Relaxed structures from a DFT study of S on C's site at the threading edge (a-type) dislocation in SiC (P63mc)

They can include metastable forms and reference structures, such as a clean host or a free molecule. Learned potentials proposed many of the starting structures, and made any amorphous part.

The defect in the dipole's cell (C239SSi240, charge -2), relaxed in r2SCAN:
480
Lattice="13.9724 -16.1839 0.0157 16.7774 16.1839 -0.0009 0 0 10.0766" pbc="T T T"
Si 7.482 -5.961 0.008
Si 10.499 -5.926 0.009
Si 3.007 -3.27 0.007
Si 8.897 -3.32 0.018
Si 11.847 -3.193 0.011
Si 9.948 -0.522 0.016
Si 12.961 -0.443 0.006
Si 16.017 -0.384 0.01
Si 26.51 -0.399 0.016
Si 23.371 -0.281 0.017
Si 7.679 2.07 0.049
Si 9.022 4.892 0.005
Si 21.191 5.188 0.01
Si 21.202 10.254 0.005
Si 16.81 13.045 0
Si 4.809 -0.778 0.06
Si 7.12 -0.81 0.123
Si 19.135 -0.256 0.088
C 19.763 2.528 1.848
C 14.803 -13.96 1.894
C 13.485 -11.267 1.896
C 16.613 -11.308 1.904
C 10.428 -11.236 1.889
C 8.996 -8.581 1.885
C 12.036 -8.597 1.893
C 15.112 -8.588 1.899
C 18.236 -8.576 1.904
C 21.334 -8.549 1.907
C 7.479 -5.995 1.88
C 10.504 -5.957 1.89
C 13.529 -5.905 1.896
C 16.615 -5.855 1.898
C 19.759 -5.722 1.908
C 22.885 -5.73 1.905
C 5.95 -3.454 1.863
C 8.915 -3.363 1.892
C 3.008 -3.272 1.886
C 11.855 -3.224 1.898
C 14.882 -3.174 1.898
C 18 -3.065 1.905
C 24.614 -3.075 1.904
C 21.361 -2.836 1.889
C 7.316 -0.789 1.92
C 4.651 -0.703 1.898
C 1.817 -0.495 1.876
C 10.046 -0.545 1.887
C 12.969 -0.459 1.889
C 15.946 -0.405 1.892
C 26.547 -0.411 1.902
C 29.583 -0.445 1.896
C 23.517 -0.308 1.903
C 18.878 -0.172 1.901
C 4.011 2.115 1.87
C 7.578 2.059 1.918
C 10.826 2.223 1.882
C 13.906 2.299 1.88
C 25.511 2.324 1.879
C 28.504 2.259 1.891
C 16.867 2.394 1.863
C 22.613 2.491 1.862
C 5.821 4.787 1.894
C 8.994 4.888 1.903
C 12.122 4.981 1.888
C 15.173 5.037 1.88
C 24.197 5.038 1.879
C 18.176 5.093 1.874
C 21.188 5.125 1.88
C 10.471 7.68 1.892
C 13.57 7.7 1.885
C 16.619 7.711 1.881
C 19.655 7.691 1.88
C 22.722 7.654 1.88
C 21.197 10.223 1.878
C 18.174 10.326 1.882
C 12.054 10.387 1.886
C 15.137 10.374 1.884
C 16.808 13.028 1.886
C 13.758 13.059 1.887
Si 21.674 -0.827 2.345
Si 13.191 -14.857 2.527
Si 11.915 -12.151 2.525
Si 15.003 -12.181 2.524
Si 10.497 -9.476 2.525
Si 13.559 -9.488 2.526
Si 16.664 -9.497 2.524
Si 19.792 -9.539 2.525
Si 5.946 -6.807 2.524
Si 8.995 -6.841 2.526
Si 12.024 -6.829 2.527
Si 15.087 -6.788 2.524
Si 18.21 -6.723 2.523
Si 21.32 -6.684 2.524
Si 7.451 -4.27 2.525
Si 4.451 -4.234 2.524
Si 10.417 -4.203 2.532
Si 13.404 -4.118 2.525
Si 16.497 -4.045 2.523
Si 26.133 -4.01 2.528
Si 22.938 -3.873 2.518
Si 19.704 -3.823 2.522
Si 5.986 -1.737 2.539
Si 3.177 -1.514 2.537
Si 11.567 -1.435 2.524
Si 14.539 -1.38 2.514
Si 17.615 -1.263 2.505
Si 24.928 -1.298 2.516
Si 28.009 -1.347 2.526
Si 5.438 0.964 2.533
Si 9.35 1.185 2.516
Si 2.309 1.26 2.517
Si 12.469 1.319 2.514
Si 15.489 1.383 2.507
Si 26.929 1.365 2.524
Si 18.405 1.506 2.481
Si 23.96 1.47 2.503
Si 7.446 3.85 2.521
Si 4.188 3.908 2.506
Si 10.614 4.016 2.51
Si 13.698 4.087 2.512
Si 25.653 4.092 2.519
Si 16.713 4.152 2.507
Si 19.699 4.242 2.52
Si 22.665 4.214 2.525
Si 8.935 6.709 2.515
Si 12.042 6.779 2.514
Si 15.109 6.806 2.515
Si 18.14 6.831 2.518
Si 21.185 6.842 2.523
Si 24.233 6.774 2.522
Si 19.669 9.418 2.522
Si 10.473 9.501 2.512
Si 13.588 9.482 2.515
Si 16.643 9.466 2.518
Si 15.255 12.144 2.516
Si 18.264 12.076 2.522
Si 17.056 14.804 2.516
Si 8.733 -1.611 2.551
Si 21.163 1.578 2.569
C 13.206 -14.864 4.424
C 11.93 -12.159 4.421
C 15.01 -12.18 4.424
C 19.795 -9.556 4.432
C 10.503 -9.484 4.416
C 13.564 -9.491 4.422
C 16.665 -9.498 4.426
C 8.998 -6.852 4.409
C 5.945 -6.814 4.404
C 12.022 -6.839 4.418
C 15.085 -6.795 4.425
C 18.207 -6.744 4.431
C 21.323 -6.704 4.434
C 7.452 -4.296 4.396
C 4.456 -4.243 4.393
C 10.41 -4.222 4.413
C 13.391 -4.136 4.42
C 16.486 -4.057 4.428
C 26.144 -4.014 4.431
C 19.698 -3.886 4.439
C 22.96 -3.944 4.438
C 5.999 -1.764 4.356
C 8.742 -1.658 4.42
C 3.189 -1.55 4.405
C 11.556 -1.471 4.416
C 14.514 -1.407 4.412
C 28.041 -1.362 4.422
C 17.573 -1.311 4.404
C 24.954 -1.311 4.416
C 5.224 0.978 4.362
C 9.496 1.206 4.404
C 2.277 1.268 4.419
C 12.473 1.307 4.416
C 15.454 1.372 4.411
C 26.96 1.357 4.42
C 24.005 1.478 4.404
C 18.338 1.571 4.39
C 21.155 1.688 4.365
C 7.436 3.785 4.42
C 4.178 3.916 4.41
C 10.618 4.016 4.413
C 13.684 4.077 4.412
C 25.67 4.086 4.415
C 16.691 4.157 4.406
C 22.684 4.234 4.402
C 19.671 4.276 4.398
C 8.927 6.688 4.418
C 12.041 6.773 4.414
C 15.101 6.804 4.41
C 18.129 6.841 4.403
C 21.182 6.845 4.4
C 24.239 6.777 4.408
C 19.669 9.416 4.401
C 10.481 9.477 4.418
C 13.592 9.479 4.413
C 16.643 9.463 4.406
C 15.269 12.136 4.409
C 18.271 12.061 4.401
C 17.084 14.785 4.409
S 21.5 -1.02 4.55
Si 14.807 -13.967 5.048
Si 13.5 -11.271 5.044
Si 16.624 -11.321 5.037
Si 10.441 -11.238 5.046
Si 8.997 -8.578 5.045
Si 12.036 -8.599 5.045
Si 15.114 -8.595 5.043
Si 18.237 -8.608 5.042
Si 21.333 -8.588 5.043
Si 7.475 -5.993 5.044
Si 10.49 -5.955 5.046
Si 13.515 -5.911 5.044
Si 16.604 -5.865 5.045
Si 19.742 -5.785 5.043
Si 22.904 -5.792 5.046
Si 5.971 -3.428 5.043
Si 8.883 -3.357 5.049
Si 3.034 -3.279 5.035
Si 11.82 -3.235 5.044
Si 14.847 -3.179 5.042
Si 4.734 -0.695 4.999
Si 12.916 -0.468 5.047
Si 15.89 -0.394 5.045
Si 18.743 -0.084 5.046
Si 7.711 1.732 5.043
Si 3.979 2.093 5.017
Si 10.865 2.218 5.029
Si 13.893 2.282 5.039
Si 28.529 2.252 5.049
Si 16.83 2.402 5.046
Si 19.758 2.537 5.024
Si 22.59 2.489 5.023
Si 5.836 4.725 5.023
Si 8.969 4.809 5.023
Si 12.109 4.966 5.032
Si 15.159 5.029 5.035
Si 24.203 5.045 5.043
Si 18.162 5.103 5.036
Si 21.183 5.12 5.029
Si 10.468 7.642 5.03
Si 13.568 7.692 5.034
Si 16.617 7.712 5.036
Si 19.657 7.694 5.037
Si 22.72 7.655 5.041
Si 21.206 10.234 5.04
Si 18.185 10.323 5.036
Si 12.063 10.375 5.034
Si 15.15 10.369 5.035
Si 16.841 13.021 5.035
Si 13.79 13.054 5.034
Si 17.97 -3.072 5.051
Si 21.355 -3.146 5.098
Si 24.635 -3.083 5.054
Si 7.289 -0.687 5.055
Si 9.991 -0.561 5.052
Si 1.885 -0.503 5.05
Si 26.611 -0.406 5.051
Si 29.639 -0.45 5.053
Si 23.671 -0.201 5.089
Si 25.538 2.331 5.052
C 14.831 -13.964 6.942
C 13.493 -11.263 6.934
C 16.615 -11.31 6.934
C 10.436 -11.232 6.931
C 9.004 -8.564 6.925
C 12.036 -8.586 6.932
C 15.112 -8.586 6.936
C 18.235 -8.596 6.942
C 21.335 -8.568 6.945
C 7.482 -5.985 6.919
C 10.491 -5.934 6.928
C 13.52 -5.895 6.934
C 16.614 -5.858 6.941
C 19.749 -5.762 6.946
C 22.88 -5.749 6.949
C 5.943 -3.488 6.904
C 3.025 -3.283 6.906
C 8.86 -3.334 6.92
C 11.816 -3.215 6.929
C 14.863 -3.168 6.933
C 17.999 -3.081 6.943
C 24.596 -3.067 6.945
C 5.086 -0.795 6.892
C 6.742 -0.819 6.93
C 2.006 -0.512 6.935
C 9.817 -0.548 6.943
C 12.884 -0.467 6.933
C 29.661 -0.45 6.94
C 15.916 -0.412 6.927
C 26.597 -0.414 6.937
C 18.947 -0.311 6.871
C 23.566 -0.32 6.925
C 4.059 2.111 6.929
C 7.633 2.062 6.947
C 10.841 2.23 6.93
C 13.905 2.295 6.929
C 25.521 2.319 6.935
C 28.527 2.256 6.937
C 16.882 2.369 6.927
C 19.754 2.577 6.897
C 22.64 2.556 6.894
C 5.833 4.767 6.927
C 9.007 4.882 6.922
C 12.127 4.986 6.925
C 15.177 5.036 6.923
C 18.169 5.119 6.915
C 24.21 5.069 6.921
C 21.187 5.176 6.9
C 10.474 7.673 6.927
C 13.572 7.706 6.925
C 16.618 7.726 6.92
C 19.651 7.714 6.913
C 22.725 7.68 6.917
C 21.195 10.231 6.914
C 18.178 10.337 6.916
C 12.051 10.394 6.928
C 15.143 10.385 6.923
C 16.835 13.032 6.919
C 13.77 13.065 6.923
C 21.308 -2.913 6.967
Si 4.569 -2.487 7.547
Si 20.114 0.892 7.546
Si 22.332 0.866 7.547
Si 5.855 2.881 7.542
Si 7.394 5.738 7.549
Si 16.502 -13.116 7.567
Si 13.342 -13.04 7.57
Si 18.232 -10.46 7.562
Si 11.987 -10.354 7.566
Si 15.078 -10.39 7.563
Si 8.963 -10.295 7.567
Si 7.487 -7.694 7.564
Si 10.518 -7.685 7.566
Si 13.565 -7.684 7.564
Si 16.663 -7.683 7.563
Si 19.776 -7.638 7.566
Si 5.954 -5.159 7.562
Si 8.956 -5.069 7.567
Si 11.963 -4.993 7.564
Si 15.022 -4.966 7.563
Si 18.131 -4.899 7.564
Si 24.486 -4.875 7.567
Si 21.308 -4.808 7.586
Si 7.32 -2.507 7.56
Si 10.235 -2.318 7.565
Si 13.253 -2.253 7.562
Si 16.324 -2.199 7.564
Si 26.255 -2.189 7.568
Si 19.492 -2.07 7.555
Si 23.079 -2.089 7.565
Si 3.736 0.331 7.558
Si 8.061 0.313 7.604
Si 0.547 0.447 7.558
Si 11.237 0.45 7.568
Si 14.299 0.515 7.568
Si 28.208 0.488 7.572
Si 17.294 0.605 7.566
Si 25.179 0.563 7.582
Si 9.143 3.064 7.552
Si 12.304 3.19 7.56
Si 27.072 3.192 7.57
Si 15.337 3.259 7.564
Si 24.129 3.342 7.563
Si 18.269 3.388 7.559
Si 21.199 3.482 7.551
Si 10.526 5.844 7.551
Si 13.625 5.917 7.555
Si 16.653 5.975 7.558
Si 19.666 5.999 7.558
Si 22.716 5.968 7.562
Si 21.19 8.524 7.559
Si 8.905 8.574 7.553
Si 12.022 8.589 7.553
Si 15.102 8.613 7.555
Si 18.146 8.596 7.557
Si 19.725 11.166 7.557
Si 13.632 11.284 7.553
Si 16.702 11.265 7.554
Si 18.417 13.904 7.554
Si 15.375 13.961 7.553
C 8.952 -10.296 9.448
C 7.49 -7.686 9.445
C 5.957 -5.143 9.438
C 4.514 -2.486 9.429
C 7.398 -2.511 9.436
C 3.545 0.362 9.432
C 17.445 0.609 9.438
C 20.408 0.873 9.433
C 22.046 0.853 9.438
C 15.379 3.277 9.443
C 24.099 3.336 9.432
C 18.309 3.388 9.425
C 21.206 3.523 9.418
C 13.641 5.932 9.449
C 16.667 5.979 9.443
C 19.671 6.013 9.437
C 22.72 5.981 9.439
C 21.194 8.53 9.442
C 15.101 8.621 9.448
C 18.141 8.602 9.444
C 19.709 11.166 9.446
C 13.614 11.294 9.45
C 16.684 11.274 9.448
C 18.364 13.914 9.447
C 15.325 13.969 9.449
C 14.421 -15.724 9.459
C 16.46 -13.099 9.465
C 13.303 -13.03 9.462
C 15.064 -10.379 9.464
C 18.227 -10.448 9.471
C 11.973 -10.349 9.457
C 10.522 -7.685 9.454
C 13.568 -7.675 9.461
C 16.666 -7.672 9.466
C 19.776 -7.614 9.473
C 22.877 -7.589 9.473
C 8.98 -5.071 9.452
C 11.985 -4.984 9.459
C 15.043 -4.953 9.462
C 18.146 -4.882 9.466
C 24.472 -4.859 9.468
C 21.309 -4.779 9.483
C 10.301 -2.304 9.457
C 13.312 -2.239 9.46
C 16.383 -2.185 9.464
C 26.204 -2.181 9.468
C 19.564 -2.06 9.473
C 23.025 -2.077 9.464
C 8.306 0.361 9.458
C 11.356 0.473 9.451
C 14.396 0.531 9.454
C 28.122 0.496 9.462
C 25.045 0.564 9.465
C 5.839 2.862 9.459
C 9.185 3.098 9.463
C 12.346 3.213 9.453
C 27.035 3.199 9.452
C 7.394 5.757 9.459
C 10.542 5.869 9.456
C 12.022 8.604 9.452
Si 14.797 -13.959 10.083
Si 13.476 -11.257 10.084
Si 16.602 -11.309 10.085
Si 10.418 -11.222 10.083
Si 8.995 -8.557 10.084
Si 12.031 -8.578 10.083
Si 15.108 -8.58 10.082
Si 18.233 -8.591 10.082
Si 21.334 -8.563 10.085
Si 13.528 -5.882 10.082
Si 16.62 -5.845 10.08
Si 19.747 -5.753 10.087
Si 22.879 -5.742 10.085
Si 5.955 -3.422 10.076
Si 14.893 -3.147 10.083
Si 18.029 -3.054 10.082
Si 24.572 -3.051 10.082
Si 21.301 -2.896 10.067
Si 1.901 -0.494 10.069
Si 29.594 -0.437 10.087
Si 4.021 2.103 10.067
Si 10.874 2.241 10.076
Si 13.95 2.31 10.074
Si 25.47 2.336 10.08
Si 28.485 2.266 10.084
Si 16.942 2.379 10.066
Si 22.574 2.537 10.08
Si 19.825 2.555 10.071
Si 5.833 4.759 10.07
Si 12.144 4.993 10.073
Si 15.198 5.044 10.073
Si 18.196 5.114 10.076
Si 24.188 5.064 10.081
Si 10.479 7.68 10.072
Si 13.578 7.712 10.072
Si 16.626 7.727 10.076
Si 19.657 7.725 10.08
Si 22.728 7.69 10.081
Si 18.174 10.343 10.078
Si 12.046 10.402 10.069
Si 15.138 10.391 10.073
Si 13.745 13.077 10.073

The defect in the perfect supercell (C239SSi240), relaxed in r2SCAN:
480
Lattice="15.3883 -15.992 0 15.3883 15.992 0 0 0 10.0766" pbc="T T T"
Si 15.377 -10.621 -0.001
Si 18.485 -10.617 -0.001
Si 24.619 -5.334 0
Si 4.646 -2.696 -0.001
Si 23.077 -2.663 0
Si 6.204 -0.007 -0.001
Si 21.54 0.001 -0.001
Si 24.616 -0.001 -0.001
Si 27.714 -0.046 0.033
Si 4.635 2.675 0.003
Si 12.307 10.658 -0.001
Si 13.817 13.362 0.033
Si 16.933 -13.085 0.075
Si 3.291 -0.117 0.075
Si 30.222 -0.321 0.232
C 13.848 -13.326 1.884
C 16.936 -13.294 1.906
C 12.31 -10.657 1.886
C 15.386 -10.647 1.886
C 18.475 -10.644 1.887
C 7.697 -7.997 1.887
C 10.773 -7.995 1.887
C 13.848 -7.989 1.886
C 16.928 -7.988 1.887
C 20.008 -7.988 1.887
C 6.161 -5.336 1.886
C 9.237 -5.332 1.887
C 12.312 -5.328 1.887
C 15.389 -5.326 1.887
C 18.466 -5.326 1.887
C 21.542 -5.328 1.887
C 24.616 -5.335 1.888
C 4.629 -2.675 1.886
C 7.703 -2.668 1.887
C 10.777 -2.665 1.887
C 13.851 -2.663 1.887
C 16.927 -2.662 1.887
C 20.002 -2.663 1.887
C 23.075 -2.666 1.888
C 26.152 -2.67 1.889
C 3.111 -0.01 1.906
C 6.176 -0.002 1.887
C 9.244 0 1.886
C 12.316 0.001 1.887
C 15.39 0.002 1.887
C 18.464 0.002 1.887
C 21.536 0.001 1.888
C 24.603 -0.002 1.888
C 27.644 0.017 1.917
C 4.625 2.669 1.885
C 7.7 2.666 1.886
C 10.776 2.666 1.887
C 13.852 2.666 1.887
C 16.928 2.667 1.887
C 20.004 2.666 1.887
C 23.081 2.666 1.888
C 26.155 2.672 1.887
C 6.159 5.333 1.886
C 9.234 5.329 1.887
C 12.312 5.33 1.887
C 15.39 5.331 1.887
C 18.468 5.33 1.887
C 21.544 5.33 1.887
C 24.621 5.333 1.887
C 7.694 7.996 1.887
C 10.768 7.989 1.888
C 13.849 7.994 1.888
C 16.93 7.992 1.887
C 20.007 7.994 1.887
C 12.299 10.646 1.888
C 15.392 10.652 1.887
C 18.47 10.658 1.886
C 13.837 13.269 1.917
C 16.927 13.324 1.884
C 0.029 0.016 1.957
Si 29.202 -0.91 2.434
Si 15.386 -14.212 2.518
Si 13.846 -11.547 2.515
Si 16.93 -11.509 2.529
Si 9.234 -8.886 2.518
Si 12.311 -8.883 2.518
Si 15.386 -8.871 2.519
Si 18.471 -8.867 2.52
Si 21.546 -8.879 2.518
Si 7.699 -6.224 2.518
Si 10.775 -6.219 2.518
Si 13.85 -6.213 2.518
Si 16.928 -6.21 2.518
Si 20.006 -6.211 2.518
Si 23.081 -6.217 2.518
Si 6.166 -3.564 2.519
Si 9.241 -3.557 2.518
Si 12.315 -3.552 2.518
Si 21.542 -3.551 2.519
Si 24.616 -3.556 2.517
Si 15.39 -3.55 2.518
Si 18.466 -3.549 2.518
Si 1.541 -0.893 2.518
Si 4.654 -0.907 2.529
Si 7.713 -0.892 2.519
Si 10.781 -0.889 2.518
Si 13.854 -0.886 2.518
Si 16.928 -0.885 2.518
Si 20.002 -0.886 2.519
Si 23.074 -0.889 2.518
Si 26.138 -0.887 2.528
Si 3.09 1.783 2.512
Si 6.168 1.777 2.518
Si 9.241 1.777 2.518
Si 12.316 1.778 2.518
Si 15.391 1.779 2.518
Si 18.467 1.778 2.518
Si 21.543 1.777 2.518
Si 24.621 1.773 2.518
Si 27.681 1.772 2.524
Si 7.699 4.444 2.518
Si 10.775 4.444 2.518
Si 13.852 4.444 2.518
Si 16.928 4.443 2.518
Si 20.006 4.442 2.518
Si 23.083 4.44 2.518
Si 26.157 4.442 2.516
Si 4.623 4.452 2.518
Si 9.233 7.107 2.518
Si 12.311 7.108 2.518
Si 15.388 7.108 2.518
Si 18.467 7.106 2.518
Si 21.545 7.105 2.518
Si 10.766 9.767 2.517
Si 13.846 9.774 2.518
Si 16.926 9.769 2.516
Si 20.007 9.769 2.518
Si 12.301 12.418 2.528
Si 15.376 12.424 2.524
Si 18.468 12.432 2.515
C 15.387 -14.206 4.407
C 13.851 -11.543 4.408
C 16.93 -11.529 4.411
C 9.235 -8.885 4.412
C 12.312 -8.881 4.412
C 15.389 -8.875 4.412
C 18.468 -8.876 4.413
C 21.543 -8.884 4.412
C 7.699 -6.221 4.412
C 10.775 -6.218 4.412
C 13.851 -6.215 4.412
C 16.928 -6.214 4.412
C 20.004 -6.215 4.413
C 23.078 -6.221 4.413
C 6.165 -3.558 4.412
C 9.239 -3.555 4.412
C 12.314 -3.552 4.412
C 15.389 -3.551 4.412
C 18.464 -3.551 4.413
C 21.539 -3.553 4.413
C 24.611 -3.559 4.411
C 1.547 -0.895 4.407
C 4.637 -0.897 4.411
C 7.704 -0.89 4.413
C 10.778 -0.888 4.412
C 13.852 -0.887 4.412
C 16.927 -0.886 4.413
C 20.002 -0.887 4.413
C 23.076 -0.889 4.413
C 26.146 -0.896 4.419
C 29.215 -0.902 4.385
C 3.081 1.778 4.402
C 6.159 1.776 4.412
C 9.236 1.777 4.412
C 12.313 1.778 4.412
C 15.39 1.778 4.413
C 18.466 1.778 4.413
C 21.543 1.777 4.413
C 24.621 1.775 4.414
C 27.699 1.779 4.417
C 4.617 4.444 4.412
C 7.695 4.442 4.412
C 10.773 4.442 4.412
C 13.851 4.443 4.413
C 16.928 4.443 4.413
C 20.006 4.443 4.413
C 23.084 4.442 4.413
C 26.161 4.442 4.412
C 9.231 7.106 4.413
C 12.31 7.107 4.413
C 15.389 7.108 4.413
C 18.468 7.107 4.413
C 21.546 7.107 4.412
C 10.767 9.769 4.413
C 13.848 9.773 4.414
C 16.928 9.772 4.412
C 20.009 9.771 4.412
C 12.297 12.43 4.419
C 15.391 12.436 4.417
C 18.474 12.435 4.408
Si 13.843 -13.321 5.031
Si 16.923 -13.309 5
Si 12.308 -10.66 5.034
Si 15.382 -10.649 5.034
Si 18.471 -10.649 5.036
Si 7.697 -7.999 5.036
Si 10.772 -7.996 5.036
Si 13.847 -7.99 5.036
Si 16.927 -7.987 5.036
Si 20.008 -7.988 5.036
Si 6.16 -5.337 5.035
Si 9.237 -5.333 5.036
Si 12.312 -5.328 5.036
Si 15.389 -5.326 5.036
Si 18.467 -5.325 5.037
Si 21.543 -5.327 5.037
Si 24.618 -5.332 5.037
Si 4.624 -2.678 5.034
Si 7.702 -2.669 5.036
Si 10.777 -2.665 5.036
Si 13.852 -2.663 5.036
Si 16.928 -2.662 5.037
Si 20.004 -2.663 5.037
Si 23.079 -2.665 5.037
Si 26.149 -2.672 5.038
Si 3.091 -0.014 5
Si 6.17 -0.002 5.035
Si 9.242 0 5.036
Si 12.316 0.002 5.036
Si 15.391 0.002 5.037
Si 18.466 0.002 5.037
Si 21.542 0 5.037
Si 24.617 -0.003 5.041
Si 27.694 -0.011 5.027
Si 30.746 -0.019 4.984
Si 4.621 2.667 5.031
Si 7.7 2.667 5.035
Si 10.777 2.667 5.036
Si 13.853 2.668 5.036
Si 16.929 2.667 5.037
Si 20.006 2.666 5.037
Si 23.084 2.663 5.037
Si 26.16 2.662 5.04
Si 6.159 5.334 5.035
Si 9.236 5.332 5.036
Si 12.313 5.333 5.037
Si 15.39 5.333 5.037
Si 18.468 5.331 5.037
Si 21.546 5.329 5.036
Si 24.622 5.329 5.037
Si 7.695 7.998 5.037
Si 10.771 7.996 5.037
Si 13.85 7.998 5.037
Si 16.928 7.996 5.037
Si 20.007 7.993 5.036
Si 12.306 10.66 5.041
Si 15.386 10.661 5.04
Si 18.467 10.656 5.034
Si 13.838 13.327 5.028
Si 16.93 13.317 5.031
C 13.849 -13.319 6.918
C 16.93 -13.306 6.896
C 12.311 -10.659 6.924
C 15.39 -10.653 6.923
C 18.469 -10.654 6.924
C 7.697 -7.997 6.925
C 10.773 -7.995 6.925
C 13.85 -7.991 6.924
C 16.928 -7.989 6.924
C 20.006 -7.991 6.924
C 6.16 -5.334 6.924
C 9.237 -5.331 6.925
C 12.313 -5.328 6.925
C 15.389 -5.327 6.925
C 18.466 -5.327 6.925
C 21.542 -5.329 6.925
C 24.617 -5.333 6.925
C 4.625 -2.669 6.923
C 7.701 -2.667 6.924
C 10.776 -2.665 6.925
C 13.851 -2.663 6.925
C 16.927 -2.663 6.925
C 20.003 -2.663 6.925
C 23.077 -2.666 6.925
C 26.148 -2.672 6.919
C 3.098 -0.009 6.896
C 6.164 -0.002 6.924
C 9.24 0 6.924
C 12.315 0.001 6.925
C 15.39 0.002 6.925
C 18.465 0.002 6.925
C 21.541 0.001 6.926
C 24.617 -0.001 6.928
C 27.694 -0.004 6.918
C 30.76 -0.01 6.885
C 4.619 2.666 6.926
C 7.698 2.666 6.924
C 10.775 2.666 6.925
C 13.851 2.666 6.925
C 16.928 2.667 6.925
C 20.005 2.666 6.925
C 23.082 2.665 6.926
C 26.16 2.663 6.928
C 6.157 5.332 6.925
C 9.234 5.33 6.925
C 12.312 5.331 6.925
C 15.389 5.331 6.925
C 18.467 5.331 6.925
C 21.545 5.33 6.925
C 24.622 5.33 6.925
C 7.694 7.996 6.925
C 10.771 7.994 6.926
C 13.849 7.996 6.925
C 16.928 7.996 6.925
C 20.007 7.994 6.925
C 12.307 10.658 6.928
C 15.387 10.661 6.928
C 18.469 10.659 6.924
C 13.844 13.323 6.918
C 16.934 13.322 6.917
Si 1.534 0.885 7.311
Si 15.377 -12.427 7.543
Si 18.474 -12.426 7.545
Si 3.082 -1.793 7.543
Si 4.632 0.889 7.545
Si 29.223 0.892 7.546
Si 15.385 14.199 7.546
Si 12.305 -12.438 7.557
Si 10.77 -9.773 7.556
Si 13.844 -9.766 7.554
Si 16.928 -9.762 7.554
Si 20.012 -9.763 7.554
Si 9.234 -7.109 7.556
Si 12.31 -7.104 7.556
Si 15.388 -7.102 7.556
Si 18.468 -7.1 7.556
Si 21.547 -7.102 7.556
Si 4.62 -4.452 7.554
Si 7.699 -4.446 7.556
Si 10.774 -4.442 7.556
Si 13.851 -4.439 7.556
Si 16.928 -4.438 7.556
Si 20.006 -4.438 7.557
Si 23.082 -4.44 7.557
Si 26.157 -4.444 7.559
Si 6.165 -1.783 7.554
Si 9.24 -1.778 7.556
Si 12.315 -1.775 7.556
Si 15.39 -1.774 7.556
Si 18.466 -1.774 7.557
Si 21.542 -1.775 7.557
Si 24.618 -1.778 7.559
Si 27.686 -1.785 7.552
Si 7.707 0.889 7.554
Si 10.779 0.89 7.556
Si 13.854 0.891 7.556
Si 16.929 0.891 7.557
Si 20.005 0.889 7.557
Si 23.082 0.887 7.559
Si 26.158 0.882 7.57
Si 6.164 3.558 7.554
Si 9.239 3.556 7.556
Si 12.315 3.556 7.556
Si 15.391 3.556 7.556
Si 18.468 3.554 7.557
Si 21.545 3.553 7.557
Si 24.622 3.551 7.559
Si 7.699 6.222 7.556
Si 10.775 6.221 7.557
Si 13.851 6.221 7.557
Si 16.928 6.22 7.557
Si 20.006 6.217 7.556
Si 23.084 6.216 7.556
Si 9.234 8.885 7.557
Si 12.31 8.885 7.559
Si 15.387 8.885 7.559
Si 18.467 8.881 7.556
Si 21.546 8.88 7.556
Si 16.926 11.544 7.557
Si 13.843 11.551 7.57
C 15.378 -12.403 9.447
C 18.493 -12.401 9.446
C 10.77 -9.77 9.45
C 13.841 -9.758 9.449
C 16.931 -9.758 9.45
C 20.019 -9.755 9.449
C 12.309 -7.102 9.45
C 4.625 -4.458 9.449
C 3.104 -1.805 9.447
C 6.17 -1.781 9.45
C 27.654 -1.803 9.428
C 4.663 0.892 9.446
C 7.718 0.891 9.448
C 10.782 0.89 9.45
C 29.189 0.932 9.415
C 6.163 3.557 9.449
C 9.238 3.555 9.45
C 21.547 8.879 9.45
C 15.402 14.15 9.415
C 12.308 -12.431 9.451
C 9.234 -7.107 9.45
C 15.388 -7.101 9.45
C 18.469 -7.1 9.451
C 21.548 -7.101 9.45
C 26.151 -4.453 9.452
C 7.699 -4.445 9.45
C 10.774 -4.441 9.45
C 13.85 -4.439 9.451
C 16.927 -4.438 9.451
C 20.004 -4.439 9.451
C 23.08 -4.442 9.452
C 9.241 -1.777 9.45
C 12.315 -1.775 9.451
C 15.389 -1.774 9.451
C 18.464 -1.774 9.451
C 21.537 -1.775 9.451
C 24.607 -1.779 9.452
S 1.483 0.855 9.478
C 13.853 0.89 9.45
C 16.927 0.89 9.451
C 20.001 0.89 9.451
C 23.074 0.889 9.452
C 26.151 0.878 9.459
C 12.314 3.554 9.451
C 15.39 3.555 9.451
C 18.466 3.554 9.451
C 21.543 3.554 9.451
C 24.621 3.553 9.452
C 7.698 6.22 9.45
C 10.773 6.216 9.451
C 13.851 6.218 9.451
C 16.928 6.218 9.451
C 20.006 6.217 9.451
C 23.084 6.217 9.451
C 9.231 8.88 9.451
C 12.307 8.877 9.452
C 15.388 8.883 9.452
C 18.469 8.879 9.45
C 13.836 11.546 9.459
C 16.932 11.542 9.451
Si 13.836 -13.326 10.074
Si 12.303 -10.66 10.075
Si 7.697 -8.001 10.075
Si 10.771 -7.995 10.074
Si 13.846 -7.984 10.075
Si 16.929 -7.98 10.075
Si 20.012 -7.979 10.075
Si 6.163 -5.342 10.074
Si 9.238 -5.333 10.075
Si 12.312 -5.327 10.075
Si 15.389 -5.324 10.075
Si 18.468 -5.323 10.075
Si 21.545 -5.324 10.075
Si 7.709 -2.672 10.075
Si 10.779 -2.665 10.075
Si 13.853 -2.663 10.075
Si 16.928 -2.661 10.075
Si 20.003 -2.661 10.075
Si 26.143 -2.675 10.072
Si 9.252 -0.001 10.075
Si 12.319 0.001 10.075
Si 15.391 0.003 10.075
Si 18.465 0.003 10.075
Si 7.706 2.668 10.075
Si 10.779 2.667 10.074
Si 13.853 2.667 10.075
Si 16.929 2.667 10.075
Si 20.005 2.666 10.075
Si 23.082 2.663 10.075
Si 26.158 2.651 10.075
Si 6.164 5.338 10.075
Si 9.238 5.332 10.075
Si 12.314 5.332 10.075
Si 15.39 5.332 10.075
Si 18.466 5.33 10.075
Si 21.544 5.329 10.075
Si 24.621 5.327 10.075
Si 7.697 7.999 10.075
Si 10.772 7.994 10.075
Si 13.849 7.997 10.075
Si 16.925 7.996 10.075
Si 20.006 7.992 10.075
Si 15.376 10.666 10.075
Si 18.464 10.652 10.075
Si 16.921 13.314 10.074
